DFT results

| Compound | Symmetry | Functional | Result |
|---|---|---|---|
| Rb6UMo4O18 | C2/c | r²SCAN | heat of formation -2.42 eV atom⁻¹ |
| CeHfO6V2 | P1 | r2SCAN+U | shortest V–O bond length 1.95 Å; shortest Hf–O bond length 2.04 Å; shortest Ce–O bond length 2.30 Å |